First-principles data

| Compound | Case | Method | Remark | Shift in adsorption energy vs. the clean surface (positive if weaker) [eV] |
|---|---|---|---|---|
| (CH3)2NNH2 coadsorbed with acac on Mo(110) (acac preadsorbed at 2.3 nm⁻²) | 1.75 nm² cell, acac: acetylacetonate | RPBE//rev-vdW-DF2 | the same calculation in rev-vdW-DF2 missed its lab check on clean surfaces; the layer has a lower arrangement that the search missed; the clean surface's cell may differ in width | 1.23 |
| Al(CH3)2Cl adsorbed on Al-terminated θ-CuAl2(001) precovered with 2.2 hfac per nm² | 1.83 nm² cell, hfac: hexafluoroacetylacetonate | RPBE//rev-vdW-DF2 | the same calculation in rev-vdW-DF2 missed its lab check on clean surfaces; the layer rearranges into a lower form than its reference; the layer has a lower arrangement that the search missed; the search may have missed a lower arrangement of the layer; the clean surface's cell may differ in width; it binds differently on the clean surface | 1.23 |
| CH3CH2O on Ru(0001) precovered with C5HF6O2 (hfac) at 1.3 per nm² | 1.59 nm² cell, hfac: hexafluoroacetylacetonate | optB88-vdW//rev-vdW-DF2 | the same calculation in rev-vdW-DF2 missed its lab check on clean surfaces; the clean surface's cell may differ in width | -0.26 |
| AlH3(N(CH3)3)(ads) on Rh(111) at a preadsorbed Al coverage of 11.9 nm⁻² | periodic surface cell of 1.01 square nanometres | r²SCAN+rVV10//rev-vdW-DF2 | the same calculation in rev-vdW-DF2 missed its lab check on clean surfaces; it may split as it lands; the search may have missed a lower arrangement of the layer; the slab's lower magnetic state isn't used | 2.54 |
| BH2 adsorbed on Ir(111) precovered with 2.5 Me-amd per nm² | 1.61 nm² cell, Me-amd: N,N'-dimethylacetamidinate | r²SCAN+rVV10//rev-vdW-DF2 | the same calculation in rev-vdW-DF2 missed its lab check on clean surfaces; the clean surface's cell may differ in width | 0.20 |
| CH3 adsorbed on Si-terminated tetragonal MoSi2(112) precovered with 2.4 (CH3)3CN per nm² | periodic surface cell of 1.65 square nanometres | RPBE//rev-vdW-DF2 | the same calculation in rev-vdW-DF2 missed its lab check on clean surfaces; the clean surface's cell may differ in width | 0.66 |
| AlH(CH3)2 on Al/Ni-terminated NiAl(110) with 2.4 dmap nm⁻² preadsorbed | 1.64 nm² cell, dmap: 1-dimethylamino-2-propoxide | rev-vdW-DF2 | this method missed its lab check on clean surfaces; the layer rearranges into a higher form than its reference, and a lower one may exist; an adsorbed state may be short-lived; the layer has a lower arrangement that the search missed; the clean surface's cell may differ in width; it binds differently on the clean surface | 0.11 |
| SiH4 on Ni/Si-terminated NiSi(111) with 1.9 dmap nm⁻² preadsorbed | 1.54 nm² cell, dmap: 1-dimethylamino-2-propoxide | rev-vdW-DF2 | this method missed its lab check on clean surfaces; an adsorbed state may be short-lived; the layer has a lower arrangement that the search missed; the clean surface's cell may differ in width; it binds differently on the clean surface | -0.14 |